{"formula": "a free-standing (100) film of 6 cation layers cut from polar orthorhombic (Pca21) ZrO2", "case": "polar axis c, 1×2 cell, bare, doped with 1 La for Zr and 1 F for O per 51 Å² cell, dopants in the outermost cation layer", "xc": "r²SCAN on r²SCAN+rVV10 geometries", "remark": "the same calculation in r2SCAN+rVV10 missed its lab check; the doped film is only metastable", "segregation energy, E(La at site) − E(La at slab centre) [eV per La]": -2.054}
{"formula": "isolated slab with 6 metal-atom layers built from bulk P21/c Hf0.5Zr0.5O2 in the (-111) orientation", "case": "Hf and Zr in alternate planes, with 2 H2O taken up on each face, doped with 1 La for Hf and 1 interstitial H per 44 Å² cell, dopants in the outermost cation layer at the face with the higher vacuum level before doping", "xc": "r²SCAN on r²SCAN+rVV10 geometries", "remark": "the same calculation in r2SCAN+rVV10 missed its lab check", "segregation energy, E(La at site) − E(La at slab centre) [eV per La]": -1.522}
{"formula": "a free-standing (001) film of 6 cation layers cut from antipolar orthorhombic (Pbca) HfO2", "case": "indexed on a 10.0 × 5.2 × 5.0 Å cell, bare, doped with 2 La for Hf and 1 O vacancy per 52 Å² cell, dopants in the second cation layer", "xc": "LDA on r²SCAN+rVV10 geometries", "remark": "the same calculation in r2SCAN+rVV10 missed its lab check; includes a lasting rearrangement of the host", "segregation energy, E(La at site) − E(La at slab centre) [eV per La]": -0.239}